At the r2SCAN with semicore states level, an In atom (bonded to 6 O at 2.12 to 2.26 Å) in indium gallium oxide (amorphous, 3 In per 1 Ga) (defect-free, quenched sample 8) (remark: such values missed their lab check, which had only other elements; a learned potential made the glass) shows an indium-115 quadrupolar coupling C_Q of 162 MHz.
At the r2SCAN+rVV10 level, a shorted capacitor of wurtzite Ga0.67Sc0.33N (0001) between Hf-ended HfN(111) electrodes (8 cation planes thick, ordered alloy with zigzag chains of the rarer cation, rock-salt HfN strained to fit the film, single domain, planes counted from the interface that the polarization points away from) (remark: not checked against measurements; an interface reacted) shows a DOS(E_F) of cation plane 1 of 0.32 per eV per cation, a DOS(E_F) of cation plane 2 of 0.036 per eV per cation, a DOS(E_F) of cation plane 3 of 0.0041 per eV per cation, a DOS(E_F) of cation plane 4 of 0.00066 per eV per cation, a DOS(E_F) of cation plane 5 of 0.0017 per eV per cation and a DOS(E_F) of cation plane 6 of 0.012 per eV per cation.
At the r2SCAN with semicore states level, an O atom (bonded to 2 In and 1 Ga at 1.79 to 2.08 Å) in amorphous In-Ga-Zn-O (In:Ga:Zn = 3:1:1) (defect-free, quenched sample 8) (remark: such values missed their lab check; a learned potential made the glass) shows a NQCC C_Q for ¹⁷O of 4.93 MHz.
At the ωB97X-D3(BJ) level, the gas-phase insertion reaction of SiF2 with Nb(CH3)3Cl2 giving Nb(SiClF2)(CH3)3Cl shows a first reactant's reacting Nb–Cl bond length of 2.32 Å, a Mayer bond order of the reacting Nb-Cl bond in the first reactant of 1.15 and a Hirshfeld partial charge on the Nb atom of the first reactant of 0.79 e.
According to ωB97M-V/C-PCM//B3LYP-D4, the oxidative attack of aqueous H2O2, together with HCl, on the Si–Ge bond of the SiGe model cluster Si(GeH3)2(OH)-GeH3 (3 further explicit waters, etchant at 1 mol/L, its parts already together, multistep oxidation) (remark: this method missed its lab check) has a Gibbs free energy of association of the separated reactants into the reactant complex at 25 °C of 24.9 kJ/mol, a ΔG of the adduct intermediate with respect to the separate reactants at 25 °C of 54.1 kJ/mol and a G(product complex) − G(separated reactants) at 25 °C of -444.2 kJ/mol.
At the r2SCAN level, Ga replacing Al near the interface of an amorphous Al2O3 layer on amorphous InGaZn4O7 (1.8 Å into the amorphous Al2O3 from interface 2, at a site bonded to 5 O) (remark: one site in one model; shallow levels aren't counted) shows a Fermi-level-independent charge state in the band gap of amorphous InGaZn4O7 of 0.00 e.
At the PBEsol level, the band of the bend of OH bonded to two Hf (the 3rd highest in wavenumber of 5 such; 2 modes per cell) at the reacting site before the step O-H* + RuCp2 → O-Ru(C5H5)* + CpH on hydroxylated monoclinic HfO2(-111), with 2.3 terminal OH and 2.3 bridging OH per nm² (1.3 nm² cell) (remark: such values missed their lab check in r2SCAN+rVV10) shows an intensity-weighted mean harmonic frequency of 807 cm⁻¹.
According to r2SCAN, oxygen interstitial in a TiN(001)/amorphous Al2O3/TiN(001) sandwich with 5.2 additional oxygen atoms per nm² (3.6 Å from the electrode's outer plane at interface 1, in the amorphous Al2O3, 8.6×10¹³ per cm²) (remark: one site in one model; includes another atom's leaving its site) has an electrons donated by the defect to the electrode (Bader) of -0.80, a Bader effective charge of the O atom (negative = electrons gained) of -1.70 e and a nearest-neighbour distance of the O atom (O–Al) of 1.770 Å.
According to optB86b-vdW on r2SCAN geometries, interstitial indium (In_i) in Ta4N5 (I4/m, No. 87) (remark: not checked against measurements; it pushes an atom of Ta off its site) has a solution energy of In relative to bulk In of 4.76 eV.
According to HSE06-D3(BJ)//r2SCAN+rVV10, the reaction GaBr2* + F* + SiBr4(g) → GaBr3* + SiFBr3(g) at a top Ga atom (originally bonded to 5 F) on GaF3(01-12) at its fivefold site (2.01 nm² cell) (remark: not checked against measurements; a state may be metastable) has an energy change on ligand uptake of 0.07 eV.
According to r2SCAN+rVV10, polar Pca2₁ ZrO2 with cation-site Sc and anion-site H fractions of 6.25% and 3.12% respectively (stress-free, one quasi-random Zr30Sc2O62H2 cell, single domain, axis 1 the long one and 3 along the polarization as counted from fluorite) has a clamped-ion piezoelectric constant e33 of 0.63 C m⁻², an ion-relaxation contribution to e33 of -2.09 C m⁻² and a C33 (clamped-ion) of 416 GPa.
At the r2SCAN on HSE06 geometries level, the vacancy–hafnium complex (VLa–HfLa) in hexagonal La2O3 (P-3m1, No. 164) (charge -1, spin 1/2, about C1 symmetry) (remark: this charge is never the stable one; not fully relaxed) shows a net unpaired spin on all hafnium atoms combined of -0.01 electrons, a net unpaired spin on all lanthanum atoms combined of -0.01 electrons and a net unpaired spin on all oxygen atoms combined of 1.02 electrons.
At the r2SCAN molecular dynamics level, the recoil ejection of N from the surface of free monolayer of h-BN (kick along the outward normal to the N atom, which has 3 N-B bonds to the surface and is outermost, 4.06 nm² cell at 0 K, one trajectory after a recoil of 20.66 eV) shows a force on nitrogen directed back towards the surface at 40.11 fs of 0.66 eV/Å and a force on nitrogen directed back towards the surface at 51.81 fs of 0.25 eV/Å.
At the HSE06 ΔSCF on r2SCAN+rVV10 geometries level, a C atom (in C8H21HfN2S; bonded to 2 H, N and C; one of 4 alike) of the adsorbed product of the step O-Hf(NEt2)3* + H2S → O-Hf(NEt2)2(SH)* + HNEt2 (earlier: Hf(NEt2)4 binds at O-H and loses NEt2 as HNEt2) on (101) surface of α-cristobalite SiO2 with a single-silanol density of 4.9 nm⁻² (coverage 0.61 per nm²) (remark: its lab check passed, but had no case like this; the product may have lower forms) shows a C 1s core ionization energy (relative to the vacuum level of the surface with no adsorbate, calibrated using one experimental peak) of 290.53 eV.
At the PBEsol level, Mg at the Σ9 symmetric tilt grain boundary with [1-10] tilt axis and (221) habit plane in fcc Ir (one solute atom per 0.89 nm²) (remark: the same calculation in r2SCAN missed its lab check) shows a solute segregation energy to the lowest-energy site from a substitutional site in bulk Ir (negative if bound) of -0.20 eV.
According to PBEsol, the band of the C-H stretch of CH2 bonded to C and three Ru (the higher in wavenumber of 2 such; one mode per cell) at the reacting site after the step ZnEt* → Zn* + Et* (earlier: ZnEt2 dissociates at its bond to Et) on clean Ru(0001) (1.0 nm² cell) (remark: such values missed their lab check in r2SCAN+rVV10; the product may have lower forms) has a harmonic vibrational wavenumber ν̃ of 2207 cm⁻¹.
At the DD-PBE0 level, F_O in amorphous In-Ga-Zn-O (In:Ga:Zn = 1:3:2) (mean over sites, Fermi level at the conduction band minimum, against ½F2 and ½O2) (remark: a learned potential made the glass; not checked against measurements) shows a formation energy in charge state +1 of 0.19 eV.
According to rev-vdW-DF2, the BH2F/Rh(100) adsorption system (remark: some starts fell apart, so it may be short-lived) has an internal B-H bond length of the adsorbate of 1.20 Å and an internal B-F bond length of the adsorbate of 1.33 Å.
According to HSE06 on r2SCAN geometries, a Zn atom (bonded to 4 O; 3.63 Å from the defect) at an O vacancy holding one H (charge +1; as H on metal; the missing O was bonded to 5 Zn; nearest metals Zn at 1.9 Å, Zn at 2.3 Å, Zn at 2.3 Å, Zn at 2.4 Å and Zn at 2.7 Å) in gallium zinc oxide (amorphous, 1 Ga per 5 Zn) (remark: such values missed their lab check; a learned potential made the glass) has a C_Q(⁶⁷Zn) of -11.8 MHz.
According to DD-PBE0 on HSE06 geometries, the hydrogen–magnesium complex (H_i–Mg_Ga) in ZB GaAs (charge -1, spin 1/2, about Cs symmetry, nucleus: Ga with 4 As at 2.44 to 2.46 Å, 7.95 Å from the atom with the most spin) (remark: this charge is never the stable one; not fully relaxed) has a N↑ − N↓ in the atom's Voronoi cell of 0.031 electrons.
According to rev-vdW-DF2, a PtSSe (S-Pt-Se from the bottom) on HfS2 bilayer with the HfS2 layer on AbC and the PtSSe layer on CbA sites (sites lettered from the bottom, anions in capitals, strained to a common lattice) (remark: not checked against measurements) has an out-of-plane potential difference (top minus bottom, in vacuum) of 816.8 mV.
At the HSE06 on r2SCAN geometries level, an In atom (with a share of the trapped electrons; neighbours O at 2.16, 2.19, 2.20 and 2.30 Å; nearest metal In at 2.77 Å; 4.82 Å from the defect) at interstitial H (charge -1; as a hydroxyl; nearest metals In at 2.4 Å, In at 2.5 Å, In at 2.5 Å, In at 2.6 Å and Ga at 3.0 Å) in indium gallium oxide (amorphous, 2 In per 1 Ga) (remark: such values missed their lab check, which had only other elements; a learned potential made the glass; metals trap two of the electrons, and in HSE06 such forms are almost never as stable as charge +1; includes a lasting rearrangement of the glass) shows an indium-115 quadrupolar coupling C_Q of 128 MHz and an electric-field-gradient (EFG) asymmetry η of 0.21.
At the HSE06 level, Fe on Y's site in cubic Y2O3 (Ia-3) (charge -2, spin 3/2, on the Y site with 6 O at a mean 2.28 Å, about C1 symmetry, nucleus: Fe with 3 O at 1.96 to 2.14 Å, part of the defect and with the most spin) (remark: transition-metal guests' couplings missed their lab check; the orbital term is left out, and may be large) shows a principal value of A(⁵⁷Fe) closest to zero of -23.3 MHz, a ⁵⁷Fe hyperfine principal value of intermediate magnitude of -37.3 MHz, a largest-magnitude principal component of A(⁵⁷Fe) of -48.8 MHz and a core-polarization contribution to the ⁵⁷Fe isotropic hyperfine coupling constant of -37.5 MHz.
At the r2SCAN ΔSCF on r2SCAN+rVV10 geometries level, an Al atom (bonded to 9 Pt of the surface) of the adsorbed product of the step AlMe2* → AlMe* + Me* (earlier: AlMe3 monomer dissociates at its bond to Me) on clean Pt(111) (coverage 0.94 per nm²) (remark: its lab check passed, but had no case like this; one Me had left the Al atom beforehand, which the equation doesn't show; the program warned about the relaxation's electronic state; its calibration, in a metal, may not carry over; the product may have lower forms) shows an Al 2p3/2 BE (vs. E_F, one-point calibration to experiment) of 72.75 eV.